Calculated properties

[HSE] rhombohedral ordered Sn0.2Ge0.8 (R3m), +1.6% [0001] uniaxial strain: density of states within about 0.2 eV of the Fermi level = 0.021 states/eV per atom, energy relative to the unstrained cell = 2.631 meV/atom, uniaxial stress, positive in tension = 2.056 GPa
[mBEEF] tetragonal ScLaRu2Sn2 (P4mm): density of states within about 0.2 eV of the Fermi level = 0.552 states/eV per atom
[vdW-DF3-opt1] cubic MgScCuZn (F-43m): density of states within about 0.2 eV of the Fermi level = 0.533 states/eV per atom, mean Fermi velocity = 5.287 10⁵ m/s
[vdW-DF2] WNi (P4/mmm): density of states within about 0.2 eV of the Fermi level = 0.903 states/eV per atom, mean Fermi velocity = 4.095 10⁵ m/s
[GGA-PBEsol] dhcp Pd: density of states within about 0.2 eV of the Fermi level = 2.200 states/eV per atom, mean Fermi velocity = 2.377 10⁵ m/s
[r²SCAN+rVV10] cubic MnRh2Ga (Fm-3m), +1.5% uniaxial deformation along [001], cell otherwise fixed: density of states within about 0.2 eV of the Fermi level = 0.584 states/eV per atom, mean Fermi velocity = 3.196 10⁵ m/s, spin polarisation near the Fermi level = 62.40 %, largest spin moment on one atom = 3.853 μB, energy relative to the unstrained cell = 2.663 meV/atom, uniaxial stress, positive in tension = 4.167 GPa
[OFR2] cubic Pd3Si (Pm-3m), using the Ni3Si cell parameters: density of states within about 0.2 eV of the Fermi level = 0.254 states/eV per atom, mean Fermi velocity = 3.396 10⁵ m/s
[PBEsol+SOC] tetragonal BaRhCoAs2 (I-4m2): density of states within about 0.2 eV of the Fermi level = 0.853 states/eV per atom
[r²SCAN] tetragonal RhCo5 (P4/mmm): density of states within about 0.2 eV of the Fermi level = 0.789 states/eV per atom, spin polarisation near the Fermi level = -58.58 %, largest spin moment on one atom = 2.044 μB
[r²SCAN] tetragonal NbMoN (P4/nmm): density of states within about 0.2 eV of the Fermi level = 0.294 states/eV per atom
[LAK] orthorhombic BaPtAu4 (Cmmm), under 4 GPa pressure: density of states within about 0.2 eV of the Fermi level = 0.269 states/eV per atom
[optB88-vdW] orthorhombic Mg2Pd2Sn (Immm): density of states within about 0.2 eV of the Fermi level = 0.404 states/eV per atom
[GGA-PBEsol] LaZnSi (I-4m2), on the lattice of LaAuSi: density of states within about 0.2 eV of the Fermi level = 0.628 states/eV per atom, Drude plasma energy (mean over directions) = 2.527 eV, Drude plasma energy (in the basal plane) = 2.505 eV, Drude plasma energy (along c) = 2.570 eV, resistivity times mean free path, ρλ (mean over directions) = 23.21 10⁻¹⁶ Ω m², resistivity times mean free path, ρλ (in the basal plane) = 25.96 10⁻¹⁶ Ω m²
[optB88-vdW] HfZrSnTe6 (P312): density of states within about 0.2 eV of the Fermi level = 0.690 states/eV per atom
[GGA-PBEsol] tetragonal Mg4ZnGa (P4/mmm) (remark: doubtful): density of states within about 0.2 eV of the Fermi level = 0.335 states/eV per atom
[GGA-PBEsol] tetragonal FeGe2 (I4/mcm), -2.4% [001] uniaxial strain: density of states within about 0.2 eV of the Fermi level = 0.447 states/eV per atom, spin polarisation near the Fermi level = -25.21 %, largest spin moment on one atom = 1.211 μB, energy relative to the unstrained cell = 6.935 meV/atom, uniaxial stress, positive in tension = -6.970 GPa; vs measured: unstrained FeGe2 (I4/mcm): ordered moment 1 μB (for Fe, 4.2 K, approximate)